First-principles data

DFT (r2SCAN) run on SrCrCoPdP3 (P4mm, No. 99) finished: mass per unit volume = 5.13 g/cc, decomposition energy ΔEd (compound minus competing phases) = 278 meV atom⁻¹, energy of cohesion = 3.99 eV/atom, density of states at the Fermi energy = 0.23 per eV per atom
DFT (r2SCAN) run on PdTiO4 (P21/c, No. 14), without spin polarization finished: mass per unit volume = 5.78 g/cc, energy of cohesion = 5.23 eV/atom
DFT (r2SCAN) run on Zr2IrSn (Amm2, No. 38) finished: mass per unit volume = 9.79 g/cc, decomposition energy ΔEd (compound minus competing phases) = 117 meV atom⁻¹, energy of cohesion = 6.13 eV/atom, density of states at the Fermi energy = 0.60 per eV per atom
DFT (r2SCAN) run on Ca5Cu4S7 (P63/mmc, No. 194) finished: mass per unit volume = 3.65 g/cc, decomposition energy ΔEd (compound minus competing phases) = 25 meV atom⁻¹, energy of cohesion = 4.51 eV/atom
DFT (r2SCAN) run on CaBi2ZrS6 (C2, No. 5) finished: mass per unit volume = 4.63 g/cc, decomposition energy ΔEd (compound minus competing phases) = 50 meV atom⁻¹, energy of cohesion = 4.20 eV/atom
DFT (r2SCAN) run on FePd6Au (Fm-3m) finished: mass per unit volume = 12.34 g/cc, decomposition energy ΔEd (compound minus competing phases) = 46 meV atom⁻¹, energy of cohesion = 4.17 eV/atom, density of states at the Fermi energy = 0.81 per eV per atom
DFT (r2SCAN) run on YRuO4 (P2/c, No. 13) finished: mass per unit volume = 5.84 g/cc, decomposition energy ΔEd (compound minus competing phases) = 23 meV atom⁻¹, energy of cohesion = 5.91 eV/atom
DFT (r2SCAN) run on HfCo3B2 (P6/mmm, No. 191) finished: mass per unit volume = 10.40 g/cc, decomposition energy ΔEd (compound minus competing phases) = 47 meV atom⁻¹, energy of cohesion = 5.98 eV/atom, density of states at the Fermi energy = 0.33 per eV per atom
r2SCAN+rVV10 run on Ni2MoS5 (P63/mmc, No. 194) finished: mass per unit volume = 4.72 g/cc, decomposition energy ΔEd (compound minus competing phases) = 248 meV atom⁻¹, energy of cohesion = 4.33 eV/atom, density of states at the Fermi energy = 0.45 per eV per atom
r2SCAN+rVV10 run on Na(H2S)(SeH) (C2/m) finished: mass per unit volume = 1.66 g/cc, decomposition energy ΔEd (compound minus competing phases) = 54 meV atom⁻¹, energy of cohesion = 2.71 eV/atom
DFT (r2SCAN) run on TiMn2C (I4/mmm) finished: mass per unit volume = 5.88 g/cc, decomposition energy ΔEd (compound minus competing phases) = 98 meV atom⁻¹, energy of cohesion = 5.08 eV/atom, density of states at the Fermi energy = 0.74 per eV per atom
DFT (PBEsol) run on NiPd6Sn (Fm-3m, No. 225) finished: mass per unit volume = 11.52 g/cc, decomposition energy ΔEd (compound minus competing phases) = 61 meV atom⁻¹, density of states at the Fermi energy = 1.30 per eV per atom
DFT (r2SCAN) run on cobalt monoboride (I41/amd, No. 141) finished: mass per unit volume = 7.55 g/cc, decomposition energy ΔEd (compound minus competing phases) = 36 meV atom⁻¹, energy of cohesion = 5.71 eV/atom, density of states at the Fermi energy = 0.38 per eV per atom; vs observed: CoB (orthorhombic, Pnma): density = 7.25 g/cm³
r2SCAN+rVV10 run on ScTi3Sb4 (R-3m, No. 166) finished: mass per unit volume = 6.24 g/cc, decomposition energy ΔEd (compound minus competing phases) = 42 meV atom⁻¹, energy of cohesion = 4.44 eV/atom, density of states at the Fermi energy = 0.61 per eV per atom
DFT (r2SCAN) run on beryllium diboride (Cmcm, No. 63) finished: mass per unit volume = 2.21 g/cc, energy of cohesion = 5.50 eV/atom, density of states at the Fermi energy = 0.076 per eV per atom; vs observed: BeB2 (hexagonal, P6/mmm): density = 2.42 g/cm³ (theoretical density)
r2SCAN+U run on Li2Ni5MnO8 (P42/mmc, No. 131) finished: mass per unit volume = 5.71 g/cc, decomposition energy ΔEd (compound minus competing phases) = 23 meV atom⁻¹
r2SCAN+U run on CuCdO2 (Cmme) finished: mass per unit volume = 7.31 g/cc, decomposition energy ΔEd (compound minus competing phases) = 60 meV atom⁻¹
r2SCAN+rVV10 run on YScHfSe5 (Fddd, No. 70) finished: mass per unit volume = 5.57 g/cc, decomposition energy ΔEd (compound minus competing phases) = 25 meV atom⁻¹, energy of cohesion = 5.45 eV/atom
r2SCAN+rVV10 run on Y3RuSb4 (R-3m, No. 166), without spin polarization finished: mass per unit volume = 6.86 g/cc, energy of cohesion = 4.86 eV/atom, density of states at the Fermi energy = 0.315 per eV per atom
DFT (r2SCAN) run on ZrAu2Al2 (F-43m, No. 216), without spin polarization finished: mass per unit volume = 10.25 g/cc, energy of cohesion = 4.49 eV/atom, density of states at the Fermi energy = 0.311 per eV per atom
DFT (r2SCAN) run on Sc3Si5 (Cmcm, No. 63), without spin polarization finished: mass per unit volume = 3.34 g/cc, energy of cohesion = 5.01 eV/atom, density of states at the Fermi energy = 0.45 per eV per atom
r2SCAN+U run on Hf2TiO5 (Pbca) finished: mass per unit volume = 8.39 g/cc, decomposition energy ΔEd (compound minus competing phases) = 62 meV atom⁻¹
DFT (r2SCAN) run on MnNiSi (Pnma) finished: mass per unit volume = 6.55 g/cc, decomposition energy ΔEd (compound minus competing phases) = -71 meV atom⁻¹, energy of cohesion = 4.70 eV/atom, density of states at the Fermi energy = 0.25 per eV per atom
DFT (r2SCAN) run on niobium dinitride (C2/m, No. 12) finished: mass per unit volume = 6.60 g/cc, energy of cohesion = 6.16 eV/atom, density of states at the Fermi energy = 0.041 per eV per atom
DFT (r2SCAN) run on Mn2FeGa (I4/mmm, No. 139) finished: mass per unit volume = 7.38 g/cc, decomposition energy ΔEd (compound minus competing phases) = 47 meV atom⁻¹, energy of cohesion = 3.60 eV/atom, density of states at the Fermi energy = 0.50 per eV per atom
r2SCAN+rVV10 run on NiTi2Te5 (Pm, No. 6) finished: mass per unit volume = 6.44 g/cc, decomposition energy ΔEd (compound minus competing phases) = 10 meV atom⁻¹, energy of cohesion = 4.08 eV/atom, density of states at the Fermi energy = 0.39 per eV per atom
DFT (r2SCAN) run on In2AlN2 (P21/c, No. 14) finished: mass per unit volume = 5.82 g/cc, decomposition energy ΔEd (compound minus competing phases) = 56 meV atom⁻¹, energy of cohesion = 4.23 eV/atom, density of states at the Fermi energy = 0.09 per eV per atom
DFT (r2SCAN) run on Mn2Pd3 (I4/mmm) finished: mass per unit volume = 9.65 g/cc, decomposition energy ΔEd (compound minus competing phases) = 18 meV atom⁻¹, energy of cohesion = 4.23 eV/atom, density of states at the Fermi energy = 0.28 per eV per atom
r2SCAN+rVV10 run on IrSbTe4 (P1, No. 1) finished: mass per unit volume = 8.03 g/cc, decomposition energy ΔEd (compound minus competing phases) = 61 meV atom⁻¹, energy of cohesion = 3.59 eV/atom, density of states at the Fermi energy = 0.12 per eV per atom
DFT (r2SCAN) run on VFeP (Pnma) finished: mass per unit volume = 6.77 g/cc, decomposition energy ΔEd (compound minus competing phases) = -75 meV atom⁻¹, energy of cohesion = 4.95 eV/atom, density of states at the Fermi energy = 0.24 per eV per atom
DFT (r2SCAN) run on ThScAu2InSn (P-4m2, No. 115) finished: mass per unit volume = 9.97 g/cc, decomposition energy ΔEd (compound minus competing phases) = 41 meV atom⁻¹, energy of cohesion = 4.50 eV/atom
DFT (r2SCAN) run on Al3B (P-6m2) finished: mass per unit volume = 2.83 g/cc, decomposition energy ΔEd (compound minus competing phases) = 27 meV atom⁻¹, energy of cohesion = 4.24 eV/atom, density of states at the Fermi energy = 0.28 per eV per atom